Computed values

HSE predicts that a Mg_{Si} center in diamond cubic silicon (Fd-3m) (charge 0, spin 1, about C3v symmetry, nucleus: Si with 4 Si at 2.35 to 2.36 Å, 3.69 Å from the atom with the most spin, mean of 6 alike) (remark: the isotropic part lacks core polarization) has a ²⁹Si isotropic hyperfine coupling constant of -7.41 MHz and a ²⁹Si dipolar hyperfine coupling T (A∥ = a_iso + 2T) of -2.40 MHz. r2SCAN on HSE06 geometries gives interstitial N in 4H-SiC (P63mc) (4H polytype, charge 0, spin 1/2, about Cs symmetry, nucleus: Si with 4 C at 1.87 to 1.89 Å, 3.09 Å from the atom with the most spin) (remark: the isotropic part lacks core polarization) a ²⁹Si isotropic hyperfine coupling constant of -8.54 MHz and a ²⁹Si dipolar hyperfine coupling T (A∥ = a_iso + 2T) of -0.72 MHz. PBEsol on HSE06 geometries predicts that a Cu_{Si} center in quartz (silica) (P3_221) (charge 0, spin 3/2, about C2 symmetry, nucleus: Si with 4 O at 1.61 to 1.63 Å, 3.11 Å from the atom with the most spin, mean of 2 alike, the higher in isotropic coupling's size of 2 such) (remark: the isotropic part lacks core polarization) has a ²⁹Si isotropic hyperfine coupling constant of 1.70 MHz and a ²⁹Si dipolar hyperfine coupling T (A∥ = a_iso + 2T) of -0.92 MHz.